Calculations on a Zn atom (with a share of the trapped electrons; neighbours O at 2.02, 2.03 and 2.22 Å; nearest metal Zn at 2.36 Å; 3.41 Å from the defect) at interstitial H (charge -1; as a hydroxyl; nearest metals Zn at 2.5 Å, Zn at 2.5 Å, Zn at 2.6 Å, Zn at 2.8 Å and Zn at 3.0 Å) in non-crystalline In–Ga–Zn oxide with [In]:[Ga]:[Zn] = 1:3:6 with r2SCAN meta-GGA (remark: not checked against measurements; a learned potential made the glass; it may ionize in a larger cell; metals trap two of the electrons, and in HSE06 such forms are almost never as stable as charge +1; without the cell's charged background, about 0.2 eV higher per unit of positive charge; with the core hole its sign may differ) yield an initial-state Zn 1s core-level binding energy shift relative to the Zn average in the defect-free film of 0.14 eV and an initial-state Zn 1s core-level binding energy shift relative to the same atom in the defect-free structure of -0.14 eV. Calculations on the wet-etch step in which H<sub>3</sub>PO<sub>4</sub> in water breaks the In-Sb bond of the InSb cluster model InCl<sub>2</sub>(H<sub>2</sub>O)-SbH<sub>2</sub> (plus 3 explicit H2O, etchant conc. 1 M, route beginning with attachment of the incoming group to the metal) with ωB97M-V/SMD//B3LYP-D4 (remark: this method missed its lab check; includes the metal's uptake of water; the metal may hold too few waters) yield a ΔG of the product complex vs. separated reactants (25 °C) of 36.4 kJ/mol. With HSE06 ΔSCF on r2SCAN geometries, we obtain for a Ga atom (neighbours O at 1.91, 1.95, 1.98 and 2.02 Å; H at 1.67 Å; nearest metal Ga at 2.89 Å; 1.67 Å from the defect) at an O vacancy holding one H (charge +1; as H on metal; the missing O was bonded to 2 Ga and 1 Zn; nearest metals Ga at 1.9 Å, Zn at 1.9 Å, Ga at 2.4 Å, Ga at 2.4 Å and Ga at 3.4 Å) in amorphous In-Ga-Zn oxide (In:Ga:Zn = 2:1:1) (remark: not checked against measurements; a learned potential made the glass; without the cell's charged background, about 0.2 eV higher per unit of positive charge) a Ga 2p binding energy relative to the average for gallium in the defect-free film of 0.49 eV. With r2SCAN+rVV10//rev-vdW-DF2, we obtain for CH<sub>3</sub>NH<sub>2</sub>(a) → CH<sub>2</sub>NH<sub>2</sub>(a) + H(a) on the Si-terminated (112) face of the tetragonal polymorph of MoSi<sub>2</sub> (remark: the same calculation in rev-vdW-DF2 missed its lab check; the barrier may be too low, as DFT didn't follow the whole path) an E<sub>a</sub> from the adsorbed reactant of 1.91 eV and a transition-state energy referenced to the vapour-phase reactant of 0.50 eV.